{"formula": "single Rh adatom at a close-packed step on the Nb(110) surface", "xc": "GGA-PBEsol", "remark": "the same calculation in r2SCAN+rVV10 missed its lab check on metal adatoms", "E_ads at the step foot (vs. free atom, negative = bound) [eV]": -7.490}
{"formula": "single Ag atom adsorbed at an A-type, square-microfaceted step of Al(111)", "xc": "RPBE", "remark": "the same calculation in r2SCAN+rVV10 missed its lab check on metal adatoms", "E_ads at the step foot (vs. free atom, negative = bound) [eV]": -2.259}